Simulation summary

crystal, space group, case, method, remark, magnetization M [Bohr magnetons per atom]
Nb2TiVS6O2, "C2/m, no. 12", -, PBEsol, -, 0.14
MnAl, "Pm-3m, no. 221", -, rSCAN, -, 1.62
(10-10)-oriented FePt2 surface, "P-62m, no. 189", film thickness 12.7 Å, HSE06, -, 1.41
VAsTe, "Immm, no. 71", -, PBEsol, -, 0.23
(110)-oriented Hf5Mn4Ga surface, "P4/mmm, no. 123", film thickness 8.9 Å, r2SCAN, -, 0.98
Hf2Mn3Ge, "P6_3/mmc, no. 194", -, HSE06, -, 1.25
MnFeSi2, P21, "(100) surface, 4.4 Å film", PBEsol, -, 0.90
(311)-oriented gamma′-Ni3Al surface, -, film thickness 4.2 Å, r2SCAN, -, 0.25
Mn2Bi3, -, "(0001)-oriented film, ca. 9 Å thick, outermost manganese exchanged for titanium", r2SCAN, doubtful: the result may owe much to the strain of another method's geometry, 0.58
(110)-oriented Ni surface, -, film thickness 3.7 Å, PBEsol, -, 0.75
(100)-oriented B19 TiAu surface, "Pmma, no. 51", film thickness 9.2 Å, r2SCAN, -, 0.71
(10-10)-oriented ScMnGe surface, "P-62m, no. 189", film thickness 16.9 Å, PBEsol, -, 0.76
MnFe4Ni, Amm2, -, LDA, -, 1.83
Ti2Pd2Sn, "R-3m, no. 166", -, r²SCAN+SOC, -, 0.42
ZrVS4, Pc, "(010) surface, 6.0 Å film", r2SCAN, -, 0.17
(110)-oriented TiPd2Zn3 surface, "P4mm, no. 99", film thickness 4.5 Å, HSE06, -, 0.22
(100)-oriented Fe8Al2Si surface, "C2/m, no. 12", film thickness 5.0 Å, HSE06, -, 2.04
VIn3Ga, "R-3m, no. 166", -, r2SCAN, -, 0.20
NiI3, R-3, "sheet, 1 layer", HSE06+D3(BJ), -, 0.25
Hf3V3Nb2Co4, "I4/mmm, no. 139", -, PBEsol, -, 0.17
ZrTiAg, -, "(101) film, about 10 Å thick, with Li for the outermost Ag", optB88-vdW, -, 0.08
Ti2NbC, -, "(100)-oriented film, film thickness ~10 Å, plane indexed on the ordered lattice, Cr replacing the outermost Ti atoms", PBEsol, -, 0.21
(11-20)-oriented CsScMnBr6 surface, "P312, no. 149", film thickness 10.2 Å, PBEsol, -, 0.56
(100)-oriented zircon-type EuCrO4 surface, -, film thickness 10.9 Å, HSE06, -, 1.17